We ran PBEsol on Hg4Zn2S3Te3 in Pm and found that its atomic volume is 27 Å³ per atom.
When AlCu2Ti3(010) in Pmmn (16.7-Å-thick slab) is calculated with LDA, the DOS near EF (about ±0.2 eV) is 0.819 states/eV per atom.